## orthorhombic rubidium metavanadate in Pbcm, (010) facet, 11.3 Å film
BLYP results
electron affinity: 2.85 eV

## monoclinic HfV$_{2}$SnS$_{8}$ (hafnium vanadium tin sulfide) in Pm, nanosheet, 1 layer
HSE06+D3(BJ) results
magnetic moment: 0.17 μB/atom

## Sc4MoAl3 in I4/mmm
DFT-HSE06 results
shear modulus (Hill average): 60.32 GPa
Young's modulus (Hill average): 148.9 GPa
elastic constant C11: 195.4 GPa
elastic constant C12: 13.26 GPa
elastic constant C13: 69.93 GPa
elastic constant C33: 143.6 GPa

## YCu3O4 in Pm-3n, P substituting for O, 1 in 16
WC results
remark: doubtful: it includes the strain energy of another functional's geometry
substitution energy: 4.06 eV

## Ti3Pt5 in P4/mmm
DFT-PBEsol results
density of states within about 0.2 eV of the Fermi level: 0.511 states/eV per atom

## trigonal Cs$_{2}$TaBr$_{6}$ (cesium tantalum bromide) in P$\bar{3}$m1, (0001) facet, 18.8 Å film
DFT-r2SCAN results
surface energy: 0.05 J/m2

## trigonal Ti$_{6}$MnP$_{2}$ (titanium manganese phosphide) in P31m
DFT-r2SCAN results
density of states within about 0.4 eV of the Fermi level: 0.962 states/eV per atom

## rhombohedral VTiCN in R3m, neutral N vacancy (next to 3 Ti and 3 V), 32-atom cell, from the pure elements
DFT-PBEsol results
formation energy: 1.71 eV

## orthorhombic intermetallic Pd$_{3}$Au$_{3}$Cu$_{2}$ in Immm, (100) facet, 5.9 Å film
HSE12 results
remark: doubtful: it includes the strain energy of another functional's geometry
surface energy: 1.38 J/m2

## tetragonal rubidium silver bismuth chloride in I4/m
DFT (LDA) results
calculated widest gap near the Fermi level: 1.916 eV
calculated gap between filled and empty levels: 1.916 eV

## orthorhombic intermetallic IrNi$_{5}$ in Amm2
MS-PBEl results
magnetic moment: 0.66 μB/atom

## MgYNi2Si2 in P-3m1, (10-10) surface, 13.9 Å film
DFT-HSE06 results
remark: doubtful: it includes the strain energy of another functional's geometry
surface energy: 2.02 J/m2

## triclinic Pb$_{2}$AuI$_{7}$ (lead gold iodide) in P$\bar{1}$, (100) facet, 4.3 Å film
DFT-HSE06 results
surface energy: 0.04 J/m2

## rock-salt titanium nitride in Fm$\bar{3}$m, Li at the Ti position, 1 in 16
r²SCAN+rVV10 results
density of states within about 0.4 eV of the Fermi level: 0.386 states/eV per atom

## triclinic Zn$_{2}$MnNbO$_{6}$ (zinc manganese niobium oxide) in P1
r²SCAN+rVV10 results
hole mass (harmonic mean over directions): 1.300 m_e
largest spin moment on one atom: 3.393 μB

## monoclinic CsRbIn$_{2}$O$_{2}$ (cesium rubidium indium oxide) in Cm, (010) facet, 7.1 Å film
DFT-r2SCAN results
remark: doubtful: the cells may differ in a second way, such as a distortion that only some of them made, so their differences needn't come from the stated change
surface energy: 0.24 J/m2